First-principles data

rev-vdW-DF2 gives subsurface interstitial H under the Ni-terminated δ-Ni2Si(100) surface (axes b < a < c, the most weakly bound atom of an adsorbed layer of 9.6 H atoms/nm² (5 per cell), with the others left on the surface, most stable site up to 2.15 Å deep) a maximum displacement of a substrate atom due to all H atoms in the supercell of 0.27 angstrom and a H-induced host strain energy (supercell total for all H atoms) of 0.53 eV.

rev-vdW-DF2 gives subsurface H interstitial in Mo(111) (5 H* per cell, areal density 9.7 nm⁻², weakest-binding one moved to its minimum-energy site 2.15–4.3 Å under the surface, other H* staying adsorbed) a maximum displacement of a substrate atom due to all H atoms in the supercell of 0.20 angstrom and a H-induced host strain energy (supercell total for all H atoms) of 0.46 eV.

rev-vdW-DF2 gives F at a subsurface interstitial site of FM Co(0001) (2.1 F atoms/nm², lowest-energy site within 2.15 Å below the surface) a largest atomic displacement in the host lattice of 1.06 angstrom and an elastic energy of the host crystal of 2.18 eV.

rev-vdW-DF2 predicts that Al-terminated Al₃Ti(110) with N at the transition state for inward diffusion (the weakest-bound atom of a 10.0 N atoms/nm² adlayer (7 per cell), others kept on the surface, between its most stable site within 2.15 Å below the surface and that 2.15–5 Å deep) (remark: the layer reconstructs the surface, and other reconstructions may be lower; a whole plane shifted sideways, so it may depend on the slab's size; the saddle leads to a state with a displaced host atom) has a maximum displacement of a substrate atom due to all N atoms in the supercell of 1.98 angstrom and a N-induced host strain energy (supercell total for all N atoms) of 6.77 eV.

rev-vdW-DF2 gives chemisorbed O on ferromagnetic Ni(100) (lowest-energy site at a coverage of 1.8 O/nm²) a largest atomic displacement in the host lattice of 0.07 angstrom and an elastic energy of the host crystal of 0.09 eV.

rev-vdW-DF2 gives interstitial F in the subsurface of Al/Ru-terminated RuAl(110) (4 F* per cell, areal density 5.3 nm⁻², weakest-binding one moved to its minimum-energy site 2.15–4.3 Å under the surface, other F* staying adsorbed) (remark: metastable, as a structure with a displaced host atom lies over 1 eV lower) a maximum displacement of a substrate atom due to all F atoms in the supercell of 0.81 angstrom and a F-induced host strain energy (supercell total for all F atoms) of 2.24 eV.

rev-vdW-DF2 predicts that an interstitial Cl atom beneath the PtSi(011) surface with Si termination (b < a < c setting, Cl coverage 1.3 nm⁻², lowest-energy site 2.37–4.73 Å deep) (remark: metastable, as a structure with a displaced host atom lies lower) has a largest atomic displacement in the host lattice of 1.06 angstrom and an elastic energy of the host crystal of 3.90 eV.

rev-vdW-DF2 predicts that the atomic F adsorbate on the RhAl (110) facet terminated by both Al and Rh (fluorine overlayer of 10.6 atoms/nm² (8 per cell), most loosely bound atom at its most stable binding site, others left adsorbed) (remark: the layer reconstructs the surface, and other reconstructions may be lower; metastable, as a structure with another adatom moved lies lower) has a maximum displacement of a substrate atom due to all F atoms in the supercell of 1.50 angstrom and a F-induced host strain energy (supercell total for all F atoms) of 4.63 eV.

rev-vdW-DF2 gives the transition state for diffusion of S into the Si-terminated IrSi(011) surface (axes b < a < c, 1.3 S atoms/nm², between its most stable site up to 2.15 Å deep and that 2.15 to 4.3 Å deep) (remark: a whole plane shifted sideways, so it may depend on the slab's size) a largest atomic displacement in the host lattice of 0.82 angstrom and an elastic energy of the host crystal of 3.11 eV.

rev-vdW-DF2 predicts that the transition state for diffusion of O into the Pt(111) surface (the most weakly bound atom of an adsorbed layer of 14.8 O atoms/nm² (7 per cell), with the others left on the surface, between its most stable site on the surface and that up to 2.15 Å deep) (remark: the saddle leads to a state with a displaced host atom) has a maximum displacement of a substrate atom due to all O atoms in the supercell of 1.37 angstrom and an O-induced host strain energy (supercell total for all O atoms) of 4.23 eV.

rev-vdW-DF2 predicts that the TS for inward diffusion of O at Ru(101̄0) (the weakest-bound atom of a 4.3 O atoms/nm² adlayer (3 per cell), others kept on the surface, between its most stable site within 2.15 Å below the surface and that 2.15–4.3 Å deep) has a maximum displacement of a substrate atom due to all O atoms in the supercell of 0.41 angstrom and an O-induced host strain energy (supercell total for all O atoms) of 2.21 eV.

rev-vdW-DF2 gives interstitial N in the subsurface of Al/Ir-terminated IrAl(110) (3 N* per cell, areal density 5.9 nm⁻², weakest-binding one moved to its minimum-energy site 2.15–4.3 Å under the surface, other N* staying adsorbed) (remark: the layer reconstructs the surface, and other reconstructions may be lower; a whole plane shifted sideways, so it may depend on the slab's size) a maximum displacement of a substrate atom due to all N atoms in the supercell of 0.81 angstrom and a N-induced host strain energy (supercell total for all N atoms) of 3.01 eV.

rev-vdW-DF2 gives Si-terminated NiSi₂(111) with F at the transition state for inward diffusion (adsorbed fluorine at 5.9 atoms per nm² (3 per cell), only the most loosely bound atom going subsurface, between its most favorable sites on the surface and at most 2.58 Å below it) (remark: a whole plane shifted sideways, so it may depend on the slab's size; the saddle leads to a state with another adatom moved) a maximum displacement of a substrate atom due to all F atoms in the supercell of 0.95 angstrom and a F-induced host strain energy (supercell total for all F atoms) of 1.86 eV.

rev-vdW-DF2 gives surface-bound atomic fluorine on iridium (100) (lowest-energy site at a coverage of 1.7 F/nm²) (remark: the real surface reconstructs, unlike this one) a largest atomic displacement in the host lattice of 0.10 angstrom and an elastic energy of the host crystal of 0.11 eV.

rev-vdW-DF2 predicts that the TS for inward diffusion of O at Cu(100) (adsorbed oxygen at 5.1 atoms per nm² (3 per cell), only the most loosely bound atom going subsurface, between its most favorable sites on the surface and at most 2.15 Å below it) has a maximum displacement of a substrate atom due to all O atoms in the supercell of 1.24 angstrom and an O-induced host strain energy (supercell total for all O atoms) of 1.58 eV.

rev-vdW-DF2 predicts that Sc-terminated ScSi(010) with B at the transition state for inward diffusion (axes c < a < b, 1.7 B atoms/nm², between its most stable site up to 2.15 Å deep and that 2.15 to 4.3 Å deep) (remark: run without spin, though it may be magnetic; the saddle leads to a state with a displaced host atom) has a largest atomic displacement in the host lattice of 0.38 angstrom and an elastic energy of the host crystal of 0.84 eV.

rev-vdW-DF2 predicts that the activated complex for boron diffusion into the (010) face of NiSi terminated by nickel and silicon (b < a < c, 1.7×10¹⁴ B atoms/cm², connecting the best site in the top 2.15 Å with the best site 2.15 to 4.3 Å down) (remark: the saddle leads to a state with a displaced host atom) has a largest atomic displacement in the host lattice of 1.05 angstrom and an elastic energy of the host crystal of 1.63 eV.

rev-vdW-DF2 predicts that O at a subsurface interstitial site of the Al-terminated γ-phase TiAl(110) surface (indices of the four-atom cell, the most weakly bound atom of an adsorbed layer of 10.2 O atoms/nm² (7 per cell), with the others left on the surface, most stable site up to 2.15 Å deep) (remark: metastable, as a structure with another adatom moved lies lower) has a maximum displacement of a substrate atom due to all O atoms in the supercell of 0.91 angstrom and an O-induced host strain energy (supercell total for all O atoms) of 2.81 eV.

rev-vdW-DF2 predicts that an interstitial P atom beneath the TaSi₂(101̄2) surface with Si termination (1.0 phosphorus atoms per nm², in the most stable of the sites lying 2.15 to 4.3 Å under the surface) (remark: metastable, as a structure with a displaced host atom lies over 1 eV lower) has a largest atomic displacement in the host lattice of 0.93 angstrom and an elastic energy of the host crystal of 4.00 eV.

rev-vdW-DF2 gives the transition state for diffusion of H into the Al-terminated θ-CuAl2(001) surface (between the most favorable on-surface site and the most favorable site in the first 2.15 Å below the surface, 1.4 H atoms/nm²) a largest atomic displacement in the host lattice of 0.40 angstrom and an elastic energy of the host crystal of 0.35 eV.

rev-vdW-DF2 gives the transition state for diffusion of N into the Si/Ti-terminated C54-TiSi2(131) surface (axes a < b < c, 1.4 N atoms/nm², between its most stable site on the surface and that up to 2.15 Å deep) a largest atomic displacement in the host lattice of 1.03 angstrom and an elastic energy of the host crystal of 1.23 eV.

rev-vdW-DF2 gives Si-terminated ZrSi₂(021) with B at the transition state for inward diffusion (axes c < a < b, 1.6 B atoms/nm², between its most stable site on the surface and that up to 2.58 Å deep) (remark: the saddle leads to a state with a displaced host atom) a largest atomic displacement in the host lattice of 0.72 angstrom and an elastic energy of the host crystal of 0.66 eV.